compound, system, method, remark, principal ¹³C hyperfine value (smallest in size) [MHz], principal ¹³C hyperfine value (middle in size) [MHz], principal ¹³C hyperfine value (largest in size) [MHz], core-polarization part of the isotropic ¹³C hyperfine coupling [MHz]
diamond (C), "Mg–O defect pair (MgC–OC), charge +1, spin 3/2, about Cs symmetry, nucleus: C with 3 C at 1.49 to 1.50 Å and 1 Mg at 2.35 Å, with the most spin", HSE, the ground state is unsure, 20.5, 20.9, 96.7, -30.2